First-principles data

Task: estimate the DFT (PBEsol) result for tetragonal Ni5PdPtFe [P4/mmm].
Answer: DOS near EF (about ±0.4 eV) 1.165 states/eV per atom, spin polarization ratio near the Fermi energy -43.25 % and max. atomic spin moment ms 2.865 μB

Q: What does MACE-MPA-0 (machine-learned potential) give for hexagonal Sn2Zn4Sc3 [P-62m]?
A: The polycrystalline shear modulus in the Voigt-Reuss-Hill approximation is 39.56 GPa, the polycrystalline Young's modulus (Hill) is 100.9 GPa, the elastic stiffness c11 is 110.0 GPa, the elastic stiffness c12 is 49.94 GPa, the elastic stiffness c13 is 57.49 GPa and the elastic stiffness c33 is 128.8 GPa.

Task: estimate the DFT-LDA result for a neutral La-on-In antisite (12-fold site) in tetragonal In5CoLa [P4/mmm] (simulation box of 28 atoms).
Answer: DOS near EF (about ±0.4 eV) 0.602 states/eV per atom

Task: estimate the HSE06 hybrid DFT result for the (010) surface of Cd3Se2Te [Imm2] (6.6 Å film).
Answer: mean nearest-neighbour (NN) spacing 2.639 Å, distance between the top and bottom atomic planes of the slab 4.743 Å and shortest interatomic distance 2.597 Å

Task: estimate the r2SCAN meta-GGA result for tetragonal Ga2PdPtCa [P4/nmm].
Answer: DOS near EF (about ±0.4 eV) 0.453 states/eV per atom

Q: What does DFT-LDA give for rhombohedral copper metastannate (CuSnO3) [R-3]?
A: The net magnetization is 0.20 Bohr magnetons per atom.

Task: estimate the DFT (PBEsol) result for Ga on the Al site in tetragonal AlTa [I4_1/amd] (1 in every 18 substituted).
Answer: substitutional energy 0.04 eV

Task: estimate the HSE06 hybrid DFT result for Ir on the Pd site in Cu3Au-type Cu3Pd (1 in every 8 substituted).
Answer: DOS near EF (about ±0.4 eV) 0.283 states/eV per atom

Task: estimate the DFT-LDA result for As substituting for P in Cu2PS4 [I-42m] (1 in 8) (remark: doubtful: it includes the strain energy of another functional's geometry).
Answer: substitutional energy 0.97 eV

Task: estimate the r2SCAN meta-GGA result for a neutral Pd vacancy defect in orthorhombic GaPd2Ba [Pmmn] (32-atom host supercell, chemical potentials taken from the elemental phases).
Answer: formation enthalpy 1.29 eV

Q: What does MS2 give for neutral Ne in an interstitial position in rhombohedral Sn3Te4 [R-3m] (simulation box of 28 atoms) (remark: doubtful)?
A: The DOS near EF (about ±0.4 eV) is 0.495 states/eV per atom.

Q: What does r²SCAN+rVV10 give for monoclinic SnMn2S6 [C2/m]?
A: The lattice parameter a is 13.10 Å, the unit-cell parameter b is 3.482 Å and the unit-cell parameter c is 8.171 Å.

Q: What does vdW-DF3-opt2 give for a hexagonal SnBa3N(11-20) slab [P6_3/mmc] (11.3 Å thin film) (remark: doubtful: it includes the strain energy of another functional's geometry)?
A: The surface energy per unit area is 0.55 J/m^2.

Q: What does HSE06 hybrid DFT give for monoclinic Pb3Mg2S4Se [C2/m]?
A: The computed largest energy gap near the Fermi level is 0.870 eV and the computed E_gap (HOMO-LUMO) is 0.870 eV.

Q: What does DFT (PBEsol) give for tetragonal ZrYGe [I4/mmm]?
A: The incompressibility is 92 GPa.

Q: What does HSE06 hybrid DFT give for Ag on the Cu site in tetragonal Cu2SrSi2 [I4/mmm] (1 in every 10 substituted)?
A: The substitutional energy is 0.29 eV.

Q: What does r2SCAN meta-GGA give for Na substituting for Sn in LiNbO3-type ZnSnO3 [R3c] (1 in 8)?
A: The substitutional energy is 6.29 eV.

Q: What does r²SCAN+D3(BJ)-ATM give for a sheet of AsNbO4 [P-1] (1 layer)?
A: The cleavage energy Ecl is 0.20 J/m^2.

Task: estimate the HSE06 hybrid DFT result for a neutral Ge-on-Ca antisite in monoclinic CaBaGeS4 [P2_1/m] (simulation box of 56 atoms).
Answer: computed largest energy gap near the Fermi level 3.420 eV and computed E_gap (HOMO-LUMO) 3.420 eV

Q: What does r2SCAN meta-GGA give for Sr on the Y site in cubic Ni4MnY [F-43m] (1 in every 4 substituted)?
A: The lattice parameter a is 6.925 Å, the ⟨d⟩ from the doped site to its 16 NNs is 2.953 Å and the volume change per atom is 1.601 %.

Q: What does DFT (PBEsol) give for Al3B2P5 [Imm2]?
A: The average volume per atom is 16.5 Å3/atom.

Task: estimate the DFT (PBEsol) result for triclinic SnAu2SrSeS3 [P1] (remark: doubtful).
Answer: conduction-band effective mass 0.41 m_e

Task: estimate the DFT (PBEsol) result for Li on the Cd site in tetragonal Zn2CdMg2O5 [I-4m2] (1 in every 5 substituted).
Answer: substitutional energy 0.06 eV

Q: What does r²SCAN+SOC give for Cd on the Ag site in hexagonal Sn3AgZr5 [P6_3/mcm] (1 in every 4 substituted)?
A: The DOS near EF (about ±0.4 eV) is 0.696 states/eV per atom.